Simulation summary

Si–O bond scission in aqueous Si(OSiH3)(OH)F-OSiH3, a molecular model of SiO2, by H2O with the aid of H3PO4, 3 additional explicit water molecules, 1 M etchant, associative mechanism by LC-ωPBE-D3(BJ)/SMD//B3LYP-D4 (remark: this method missed its lab check) → Gibbs free energy of the product complex relative to the separated reactants at 25 °C 26.7 kJ/mol
aqueous cleavage of the Ge-N bond of Ge(OH)3-NHGeH3 (a cluster model of germanium oxynitride) by HF2⁻, 3 additional explicit water molecules, 1 M etchant, associative mechanism by PBE0-D3(BJ)/SMD//B3LYP-D4 (remark: this method missed its lab check) → Gibbs free energy of the product complex relative to the separated reactants at 25 °C -19.8 kJ/mol
F⁻-mediated Si–Si scission of SiH2(OH)-Si(SiH3)(GeH3)2 (a cluster representing SiGe) in aqueous medium, 3 additional explicit water molecules, 1 M etchant, associative mechanism by PBE0-D3(BJ)/SMD//B3LYP-D4 (remark: this method missed its lab check) → Gibbs free energy of the product complex relative to the separated reactants at 25 °C -30.0 kJ/mol
aqueous cleavage of the Si-O bond of SiF2-O in the ring SiF2O(SiH2O)3 (a cluster model of SiO2) by water (helped by H3PO4), 3 additional explicit water molecules, 1 M etchant, associative mechanism by r2SCAN-D4/SMD//B3LYP-D4 (remark: this method missed its lab check) → Gibbs free energy of the product complex relative to the separated reactants at 25 °C 21.6 kJ/mol
acidic hydrolysis of Ge(OH)2F-OSiH3 (model cluster for the oxide of SiGe) at its Ge–O bond using H3O⁺ in aqueous medium, 3 additional explicit water molecules, 1 M etchant, associative mechanism by LC-ωPBE-D3(BJ)/SMD//B3LYP-D4 (remark: this method missed its lab check; probably too high, as the hydronium must stay beside the bond) → Gibbs free energy of the product complex relative to the separated reactants at 25 °C 48.6 kJ/mol
Si–Ge bond-breaking step for Si(OSiH3)3-GeH3 + OH⁻ in aqueous solution (cluster model of the SiGe underlying the native oxide), 3 additional explicit water molecules, 1 M etchant, associative mechanism by ωB97M-V/SMD//B3LYP-D4 (remark: this method missed its lab check) → Gibbs free energy of the product complex relative to the separated reactants at 25 °C -117.3 kJ/mol
the aqueous cleavage of the Ti-O bond of Ti(OH)3-OTi(OH)3 (a cluster model of TiO2) by NH3, 3 further explicit waters, etchant at 1 mol/L, a path on which the metal first binds the new group by r2SCAN-D4/SMD//B3LYP-D4 (remark: this method missed its lab check; includes the metal's uptake of water; the metal may hold too few waters; forms with a further bridge, which can be much lower, were left out) → Gibbs free energy of the product complex relative to the separated reactants at 25 °C 28.9 kJ/mol
H2PO4⁻-induced splitting of the Si–N bond of the water-solvated silicon nitride cluster Si(NHSiH3)2F-NHSiH3, 3 additional explicit water molecules, 1 M etchant, associative mechanism by ωB97M-V/C-PCM//B3LYP-D4 (remark: this method missed its lab check) → Gibbs free energy of the product complex relative to the separated reactants at 25 °C 1.0 kJ/mol
aqueous cleavage of the In-O bond of [In(OH)3-OSi(OH)3]⁻ (a cluster model of a silicate of In) by F⁻, 3 additional explicit H₂O, etchant at 1 mol L⁻¹, path starting with binding of the new group at the metal center by ωB97M-V/SMD//B3LYP-D4 (remark: this method missed its lab check; continuum solvation is poor at so high a charge; includes the metal's uptake of water; the metal may hold too few waters; forms with a further bridge, which can be much lower, were left out) → Gibbs free energy of the product complex relative to the separated reactants at 25 °C 21.4 kJ/mol
the aqueous cleavage of the Si-O bond of Si(OH)2-O in the ring Si(OH)2O(SiH2O) (a cluster model of strained SiO2) by acid hydrolysis with H3O⁺, 3 further explicit waters, etchant at 1 mol/L, associative path by PBE0-D3(BJ)/SMD//B3LYP-D4 (remark: this method missed its lab check; probably too high, as the hydronium must stay beside the bond) → Gibbs free energy of the product complex relative to the separated reactants at 25 °C -63.2 kJ/mol
aqueous cleavage of the Si-Si bond of SiH3-SiH3 (a cluster model of silicon) by water (helped by NH3), 3 additional explicit water molecules, 1 M etchant, associative mechanism by DLPNO-CCSD(T)/CBS//B3LYP-D4 plus ωB97M-V/SMD solvation (remark: this method missed its lab check) → Gibbs free energy of the product complex relative to the separated reactants at 25 °C -43.5 kJ/mol
aqueous cleavage of the Si-N bond of Si(OH)3-NHSiH3 (a cluster model of silicon nitride) by NH2OH (by its O), 3 additional explicit water molecules, 1 M etchant, associative mechanism by ωB97M-V/C-PCM//B3LYP-D4 (remark: this method missed its lab check) → Gibbs free energy of the product complex relative to the separated reactants at 25 °C 0.9 kJ/mol